compound  space group  case  theory  remark  result
MgPbBr4  P2/m  sheet, 1 layer  LDA  -  hole eff. mass (directional harmonic avg.) 0.950 m_e
InGaAl4Sb6  Cm  -  PBEsol  -  hole eff. mass (directional harmonic avg.) 0.118 m_e
Rb2KRhCl6  P-3m1  -  r²SCAN+rVV10+SOC  doubtful  hole eff. mass (directional harmonic avg.) 5.552 m_e
CaCu3Si2Ge2O12  C2/m  -  r²SCAN+rVV10  doubtful  hole eff. mass (directional harmonic avg.) 4.855 m_e
Cu2O3  Fdd2  -  r²SCAN+D3(BJ)  doubtful: it relaxed to a cell whose proportions differ from the given one's by over 8%  hole eff. mass (directional harmonic avg.) 6.607 m_e
Li3Lu3Se5S  Cm  -  r²SCAN+rVV10  -  hole eff. mass (directional harmonic avg.) 0.701 m_e; energy relative to the composition-weighted average of LiLuS2 and LiLuSe2 in their R-3m forms 3.478 meV atom⁻¹
Cs4Mg2SnSi  Amm2  -  BEEF-vdW  doubtful  hole eff. mass (directional harmonic avg.) 0.928 m_e
RbKZnGe  Amm2  -  PBEsol  -  hole eff. mass (directional harmonic avg.) 1.073 m_e; G_VRH 7.91 GPa; VRH Young's modulus 20.50 GPa; Poisson's ratio (Voigt–Reuss–Hill average) 0.295; polycrystalline P-wave velocity 2.825 km/s; transverse elastic wave velocity in the polycrystal 1.524 km/s
FrLi2As  Pmmn  -  PBEsol  doubtful  hole eff. mass (directional harmonic avg.) 0.325 m_e
Nb2Mo2O11  R-3m  sheet, 1 layer  PBEsol  doubtful  hole eff. mass (directional harmonic avg.) 1.490 m_e
Cu2ZnSiSe4  P1  -  PBEsol  doubtful: the gap is so narrow that the bands may be inverted  hole eff. mass (directional harmonic avg.) 0.199 m_e
AgCrO3F  C2/m  -  r²SCAN+rVV10  doubtful  hole eff. mass (directional harmonic avg.) 2.430 m_e
Cs4BaSrCd2As4  I-42m  -  HSE06  -  hole eff. mass (directional harmonic avg.) 2.690 m_e; energy relative to the composition-weighted average of Cs2SrCdAs2 and Cs2BaCdAs2 in their P-4m2 forms 1.195 meV atom⁻¹
MgAg2GeO4  I-4  -  r2SCAN  -  hole eff. mass (directional harmonic avg.) 2.672 m_e
ordered WS1.5Te0.5  C2/m  nanosheet, 1 layer  HISS  doubtful  hole eff. mass (directional harmonic avg.) 0.404 m_e
BiSbS2I2  Pmn2_1  nanosheet, 2 layers  LDA  doubtful  hole eff. mass (directional harmonic avg.) 3.681 m_e
Ba2CN2BrI  P1  -  r2SCAN  -  hole eff. mass (directional harmonic avg.) 1.689 m_e
AuTlBr4  C2/m  -  SG4  doubtful  hole eff. mass (directional harmonic avg.) 1.217 m_e
Tl4C2Se5S  P1  -  PBEsol  -  hole eff. mass (directional harmonic avg.) 0.791 m_e; energy relative to the composition-weighted average of Tl2CS3 and Tl2CSe3 in their C2/c forms -1.470 meV atom⁻¹
Rb2TiBr4I2  C2/m  -  AM05  doubtful  hole eff. mass (directional harmonic avg.) 1.503 m_e
BeCdSSe  P3m1  -  PBEsol  -  hole eff. mass (directional harmonic avg.) 0.356 m_e; G_VRH 25.47 GPa; VRH Young's modulus 67.32 GPa; elastic tensor component C11 84.11 GPa; elastic tensor component C12 43.44 GPa
ordered GaTe0.5Se0.5  C2/m  nanosheet, 3 layers  rVV10  -  hole eff. mass (directional harmonic avg.) 1.134 m_e
ordered GaSe0.25S0.75  C2/m  -  r²SCAN+D3(BJ)  -  hole eff. mass (directional harmonic avg.) 0.428 m_e
Cu2HgSiS2Se2  Fmm2  -  r2SCAN  -  hole eff. mass (directional harmonic avg.) 0.390 m_e
LaAgOSe  P4/nmm  -  vdW-DF2  -  hole eff. mass (directional harmonic avg.) 0.519 m_e
Ag3I2ClBr6  C2/m  -  TASK  -  hole eff. mass (directional harmonic avg.) 1.159 m_e
Ga2Al3AsSb4  Cm  -  LDA  -  hole eff. mass (directional harmonic avg.) 0.089 m_e
Al5GaNP3As2  Pm  -  r2SCAN  -  hole eff. mass (directional harmonic avg.) 0.303 m_e; energy relative to the composition-weighted average of Ga6NP3As2 and Al6NP3As2 in their Pm forms 16.80 meV atom⁻¹
Zn4Sn2SiGeN8  Pm  -  PBEsol  -  hole eff. mass (directional harmonic avg.) 0.434 m_e; median ħω of optical transitions 6.525 eV; energy relative to the composition-weighted average of Zn2SnGeN4 and Zn2SnSiN4 in their Pmn21 forms 2.328 meV atom⁻¹
Cs2N3Cl  P4/mbm  -  HSE06  doubtful  hole eff. mass (directional harmonic avg.) 3.092 m_e
Ra4TeSH4  Cmmm  -  MS2  doubtful  hole eff. mass (directional harmonic avg.) 1.839 m_e
WMoSeTe3  Pmn21  sheet, 1 layer  LDA  -  hole eff. mass (directional harmonic avg.) 0.579 m_e